Simulation summary

wurtzite AlN [P63mc, #186], S–Zn complex (S_N–Zn_Al), charge +1, spin 1/2, about Cs symmetry, nucleus: Zn with 3 N at 1.91 to 2.14 Å and 1 S at 2.23 Å, part of the defect, 2.14 Å from the atom with the most spin | HSE06 hybrid DFT (remark: the sign means little, as η is near 1) | C_Q(⁶⁷Zn) -45.0 MHz | EFG asymmetry (V_xx − V_yy)/V_zz 0.95
wurtzite ZnO [P63mc, #186], Ag–Mg complex (Ag_Zn–Mg_Zn), charge +1, spin 1, about C1 symmetry, nucleus: Zn with 4 O at 1.95 to 2.02 Å, 3.41 Å from the atom with the most spin | DD-PBE0 on HSE06 geometries | C_Q(⁶⁷Zn) 12.7 MHz | Voronoi spin population of the atom 0.005 electrons
sapphire (Al2O3), Y–Zn complex (Y_Al–Zn_Al), charge +2, spin 3/2, about C1 symmetry, nucleus: Zn with 4 O at 1.88 to 2.05 Å, part of the defect, 2.49 Å from the atom with the most spin | r2SCAN on HSE06 geometries (remark: the ground state is unsure) | C_Q(⁶⁷Zn) 32.5 MHz | Voronoi spin population of the atom 0.048 electrons